First-principles data

[r2SCAN+rVV10] Hf2TiN2 in No. 71, partner: MgO(001): r2SCAN+rVV10 work of adhesion to MgO(001) = 2.20 J m-2
[r2SCAN+rVV10] VB in Pnma, partner: MgO(001), face: (0 0 1): r2SCAN+rVV10 work of adhesion to MgO(001) = 2.04 J m-2
[r2SCAN+rVV10] CoNi2 in No. 63: r2SCAN+rVV10 work of adhesion to MgO(001) = 1.05 J m-2, specific interfacial energy σ with the (001) face of MgO calculated using r2SCAN+rVV10 = 2.77 J m-2, W_ad/W_coh with MgO(001) (r²SCAN+rVV10) = 0.21
[r2SCAN+rVV10] TaPd in P4/nmm: r2SCAN+rVV10 work of adhesion to MgO(001) = 0.73 J m-2, specific interfacial energy σ with the (001) face of MgO calculated using r2SCAN+rVV10 = 2.82 J m-2, W_ad/W_coh with MgO(001) (r²SCAN+rVV10) = 0.16
[r2SCAN+rVV10] Ta5Ga2Si in No. 140, partner: MgO(001): r2SCAN+rVV10 work of adhesion to MgO(001) = 1.11 J m-2
[r2SCAN+rVV10] Sc3SbTe2 in No. 71: r2SCAN+rVV10 work of adhesion to MgO(001) = 0.59 J m-2, specific interfacial energy σ with the (001) face of MgO calculated using r2SCAN+rVV10 = 1.24 J m-2, W_ad/W_coh with MgO(001) (r²SCAN+rVV10) = 0.52
[r2SCAN+rVV10] alpha-Ti3AlC2: r2SCAN+rVV10 work of adhesion to MgO(001) = 0.95 J m-2
[r2SCAN+rVV10] MoPt2-type VPt2: r2SCAN+rVV10 work of adhesion to MgO(001) = 0.93 J m-2, specific interfacial energy σ with the (001) face of MgO calculated using r2SCAN+rVV10 = 2.95 J m-2, W_ad/W_coh with MgO(001) (r²SCAN+rVV10) = 0.18